At the r2SCAN+rVV10 level, a Pca2_1 Hf0.5Zr0.5O2 (111) slab in vacuum (5 cation layers) (polar axis along c, alternating Hf/Zr layers, 1 OH⁻ added to the positive face and 1 H⁺ to the negative face per 1×2 cell (91 Å²)) (remark: not checked against measurements) shows a mean bond length of O bound to 2 cations (at the polarization's positive face) of 2.02 Å, a mean Bader charge of O bound to 2 cations (at the polarization's positive face) of -1.28 e, a mean bond length of O bound to 3 cations (at the polarization's positive face) of 2.17 Å, a mean Bader charge of O bound to 3 cations (at the polarization's positive face) of -1.33 e, a mean bond length of O bound to 4 cations (at the polarization's positive face) of 2.19 Å and a mean Bader charge of O bound to 4 cations (at the polarization's positive face) of -1.35 e.